r2SCAN run on hexagonal Hg8Na (space group P6/mmm, no. 191) finished: net magnetic moment = 0.00 μB/atom
r2SCAN run on monoclinic AlGaS3 (space group Cc, no. 9) finished: net magnetic moment = 0.00 μB/atom
r2SCAN run on AgCd7Ga27Al5N32 (space group P3m1) finished: net magnetic moment = 0.00 μB/atom
r2SCAN run on triclinic WMgO4 (space group P-1, no. 2) finished: net magnetic moment = 0.00 μB/atom
HSE06+D3 run on monoclinic Ga3SeS2 (space group C2/m, no. 12) finished: net magnetic moment = 0.00 μB/atom
r2SCAN run on trigonal Nb6InS8 (space group P-3, no. 147) finished: net magnetic moment = 0.00 μB/atom
HSE06 run on orthorhombic Cu2Tl2SiSe4 (space group Ibam, no. 72) finished: net magnetic moment = 0.00 μB/atom
r2SCANh run on triclinic Mo3ZnTe4 (space group P-1, no. 2) finished: net magnetic moment = 0.00 μB/atom
HSE06 run on orthorhombic AlSi3C3N (space group Pmm2, no. 25) finished: net magnetic moment = 0.00 μB/atom
r2SCAN run on orthorhombic Ti2InLiO6 (space group Pmc21, no. 26) finished: net magnetic moment = 0.00 μB/atom
r2SCAN run on Sr4La4Al6HfWO24 (space group C2/m) finished: net magnetic moment = 0.00 μB/atom
r2SCAN run on Sc6Ag5 (space group Immm) finished: net magnetic moment = 0.00 μB/atom
r2SCAN run on monoclinic Nb3TaGa2O12 (space group C2/m, no. 12) finished: net magnetic moment = 0.00 μB/atom
r2SCAN+rVV10 run on ZnSnSe3 (space group P2221) finished: net magnetic moment = 0.00 μB/atom
r2SCAN+rVV10 run on MgAl3NOF12 (space group Cm) finished: net magnetic moment = 0.00 μB/atom
r2SCAN run on ScSbS3 (space group P21/m) finished: net magnetic moment = 0.00 μB/atom
r2SCAN+rVV10 run on orthorhombic RuFe2Te3Se3 (space group P212121, no. 19) finished: net magnetic moment = 0.00 μB/atom
HSE06 run on Al2SiS (space group I-42d) finished: net magnetic moment = 0.00 μB/atom
r2SCAN+rVV10 run on cubic CaBaSi (space group F-43m, no. 216) finished: net magnetic moment = 0.00 μB/atom
r2SCAN run on hexagonal GaPtTa (space group P63/mmc, no. 194) finished: net magnetic moment = 0.00 μB/atom
r2SCAN run on monoclinic VBO4 (space group P2/c, no. 13) finished: net magnetic moment = 0.00 μB/atom
HSE06 run on InGa6N7 (space group I-4m2) finished: net magnetic moment = 0.00 μB/atom
LDA run on Sc3NiC4 (space group Immm) finished: net magnetic moment = 0.00 μB/atom
r2SCAN run on orthorhombic AlAcN2 (space group P212121, no. 19) finished: net magnetic moment = 0.00 μB/atom
HSE06 run on rhombohedral Mg6LuCsS8 (space group R-3m, no. 166) finished: net magnetic moment = 0.00 μB/atom
r2SCAN+rVV10 run on trigonal RuFe2S6 (space group P-3, no. 147) finished: net magnetic moment = 0.00 μB/atom
r2SCAN+rVV10 run on orthorhombic OsOBr2 (space group Immm, no. 71) finished: net magnetic moment = 0.00 μB/atom
HSE06 run on tetragonal MoMg3N4 (space group I-42m, no. 121) finished: net magnetic moment = 0.00 μB/atom
PBE0 run on SrAcGaTiO6 (space group P42/mmc) finished: net magnetic moment = 0.00 μB/atom
r2SCANh run on rhombohedral Hf4Rb4Ge3O16 (space group R3m, no. 160) finished: net magnetic moment = 0.00 μB/atom
PBEsol run on hexagonal Cd3Pd2La (space group P6/mmm, no. 191) finished: net magnetic moment = 0.00 μB/atom
r2SCAN run on orthorhombic MoWTe4 (space group Pmma, no. 51) finished: net magnetic moment = 0.00 μB/atom